Relaxed structures from a DFT study of SiHSi adsorbed on Rh(100)

They can include metastable forms and reference structures, such as a clean host or a free molecule. Learned potentials proposed many of the starting structures, and made any amorphous part.

A slab (HRh80Si2), relaxed in rev-vdW-DF2 with the first 48 atoms held:
83
Lattice="10.7803 0 0 0 10.7803 0 0 0 22.5" pbc="T T F"
Rh 0 0 6
Rh 2.695 0 6
Rh 5.39 0 6
Rh 8.085 0 6
Rh 0 2.695 6
Rh 2.695 2.695 6
Rh 5.39 2.695 6
Rh 8.085 2.695 6
Rh 0 5.39 6
Rh 2.695 5.39 6
Rh 5.39 5.39 6
Rh 8.085 5.39 6
Rh 0 8.085 6
Rh 2.695 8.085 6
Rh 5.39 8.085 6
Rh 8.085 8.085 6
Rh 1.347 1.347 7.906
Rh 4.043 1.347 7.906
Rh 6.738 1.347 7.906
Rh 9.433 1.347 7.906
Rh 1.347 4.043 7.906
Rh 4.043 4.043 7.906
Rh 6.738 4.043 7.906
Rh 9.433 4.043 7.906
Rh 1.347 6.738 7.906
Rh 4.043 6.738 7.906
Rh 6.738 6.738 7.906
Rh 9.433 6.738 7.906
Rh 1.347 9.433 7.906
Rh 4.043 9.433 7.906
Rh 6.738 9.433 7.906
Rh 9.433 9.433 7.906
Rh 0 0 9.811
Rh 2.695 0 9.811
Rh 5.39 0 9.811
Rh 8.085 0 9.811
Rh 0 2.695 9.811
Rh 2.695 2.695 9.811
Rh 5.39 2.695 9.811
Rh 8.085 2.695 9.811
Rh 0 5.39 9.811
Rh 2.695 5.39 9.811
Rh 5.39 5.39 9.811
Rh 8.085 5.39 9.811
Rh 0 8.085 9.811
Rh 2.695 8.085 9.811
Rh 5.39 8.085 9.811
Rh 8.085 8.085 9.811
Rh 4.043 1.348 11.721
Rh 9.433 1.345 11.742
Rh 1.355 1.355 11.708
Rh 6.73 1.355 11.708
Rh 1.361 4.033 11.71
Rh 4.043 4.047 11.728
Rh 6.724 4.033 11.71
Rh 9.433 4.042 11.734
Rh 1.347 6.737 11.724
Rh 4.043 6.739 11.734
Rh 6.738 6.737 11.724
Rh 1.349 9.437 11.732
Rh 4.043 9.429 11.732
Rh 6.736 9.437 11.732
Rh 9.433 6.741 11.751
Rh 9.433 9.433 11.775
Rh 2.709 0.008 13.547
Rh 5.377 0.008 13.547
Rh 0.013 2.703 13.545
Rh 2.693 2.695 13.548
Rh 5.392 2.695 13.548
Rh 8.072 2.703 13.545
Rh 2.698 5.384 13.549
Rh 5.387 5.384 13.549
Rh 0.059 0.054 13.623
Rh 8.026 0.054 13.623
Rh 0.024 5.35 13.588
Rh 8.061 5.35 13.588
Rh 2.71 8.086 13.553
Rh 5.375 8.086 13.553
Rh 0.068 8.055 13.711
Rh 8.018 8.055 13.711
Si 9.433 9.508 14.898
Si 9.433 6.622 15.042
H 9.433 6.576 16.542
